{"formula": "clean (110) surface of Ta", "case": "reaction Hf(NMe2)4 → Hf(NMe2)3* + NMe2* (dissociative adsorption), lateral cell area of 1.23 nm²", "xc": "r2SCAN+rVV10", "zero-point vibrational energy (ZPVE) correction to the barrier height, measured from the adsorbed state [eV]": -0.04, "ΔE_ZPE of the TS with respect to the separated reactants [eV]": -0.08, "ZPE contribution to the adsorption energy of the precursor state before reaction [eV]": -0.04, "change in zero-point energy from the separated reactants to the product [eV]": -0.07}
{"formula": "Si(110) with a monolayer of H (one on each outermost Si atom)", "case": "etch step (*Si)(*SiH)2SiCl + HF(g) → (*Si)(*SiH)SiClF + *SiH2 (HF breaking the Si-Si chain bond), 1.25 nm² slab model", "xc": "transition-state theory on HSE06-D3(BJ)//r2SCAN+rVV10", "remark": "r2SCAN+rVV10 missed its lab check on barriers", "common logarithm of the rate in s⁻¹ per empty site for crossing the barrier from the gas at 1 Torr and 25 °C": -31.4, "common logarithm of the rate in s⁻¹ per empty site for crossing the barrier from the gas at 1 Torr and 250 °C": -16.7, "common logarithm of the rate in s⁻¹ per empty site for crossing the barrier from the gas at 1 Torr and 600 °C": -8.7, "log10 of the rate constant in s⁻¹ for passage from the adsorbed state through the TS at 25 °C": -25.4, "log10 of the rate constant in s⁻¹ for passage from the adsorbed state through the TS at 250 °C": -9.5}
{"formula": "Al(CH3)3 on Al/Sc-terminated Al3Sc(111) with 2.5 Me-amd nm⁻² preadsorbed", "case": "2.03 nm² cell, Me-amd: N,N'-dimethylacetamidinate", "xc": "optB88-vdW//rev-vdW-DF2", "remark": "the same calculation in rev-vdW-DF2 missed its lab check on clean surfaces; the layer rearranges into a higher form than its reference, and a lower one may exist", "E_ads (negative if bound) [eV]": -1.22}
{"formula": "Si-site C near the boundary between SiO2 and polar-face 4H-SiC", "case": "2.3 Å into the amorphous SiO2 from interface 2, the C face, (000-1), of 4H-SiC against SiO2, at a site bonded to 4 O, Fermi level at the VBM of 4H-SiC, against graphite and Si", "xc": "DFT-HSE06", "remark": "one site in one model; includes a wider rearrangement of the stack; not checked against measurements", "formation energy of the 0 charge state [eV]": 7.30}
{"formula": "rhombohedral indium gallium zinc oxide", "sg": "R3m", "case": "Si incorporated on the O sublattice (Si_O), site: O, ordered, coordinated by 1 Zn + 3 In, charge +4, Si relaxed off the lattice site, akin to an interstitial adjacent to a vacancy, no free-carrier scattering, 1e20 defects/cm³, averaged over directions", "xc": "PBEsol (partly with r2SCAN force constants) + T-matrix and Boltzmann transport", "remark": "the same calculation in r2SCAN missed its lab check on dopants that give free carriers; the defect's scattering is probably a little low; the real, disordered material conducts heat much less well; rough, as an atom is too loosely held to be harmonic", "phonon heat conductivity at a temperature of 200 K [W m-1 K-1]": 14.9, "phonon heat conductivity at a temperature of 400 K [W m-1 K-1]": 8.57, "phonon heat conductivity at a temperature of 600 K [W m-1 K-1]": 6.30}
{"formula": "α-cristobalite SiO2(101) with 4.9 single silanols per nm²", "case": "band of the rock of CH3 bonded to Si (the highest in wavenumber of 3 such; 3 modes per cell) at the reacting site before the step O-SiMe3* + AlCl3 → O-AlCl2* + SiMe3Cl (earlier: SiMe3(NMe2) binds at O-H and loses NMe2 as HNMe2), 1.6 nm² cell", "xc": "r2SCAN+rVV10", "band composition (share of the assigned motion) [%]": 68}
{"formula": "ZrO2 with an amorphous structure", "case": "reaction Zr-O + CH3OH → Zr-OCH3 + H-O of one molecule with one Zr-O bond, one typical site with d(Zr–O) = 2.38 Å, CN(attacked Zr) = 6 O, CN(leaving O) = 4 Zr, ∠Zr–O–Zr = 86°, 92° and 92° to this bond", "xc": "rev-vdW-DF2 on r2SCAN+rVV10 geometries", "remark": "the same calculation in r2SCAN+rVV10 missed its lab check on reaction energies; a learned potential made the glass; other bonds change too; the search is unsure in glasses with a metal; the molecule splits at another bond first", "reaction energy relative to the gas-phase molecule and the pristine glass (negative = exothermic) [eV]": 2.50}
{"formula": "gas-phase reaction Pt(CH3)3Cp → Pt(CH3)2Cp + CH3", "xc": "a collision-limit estimate on r2SCAN-D4//PBE0-D3(BJ) with Lindemann falloff", "remark": "not checked against measurements", "log10(k_max / s⁻¹) at 300 °C in 100 Pa N2, with k_max an upper bound on the rate constant": 0.5}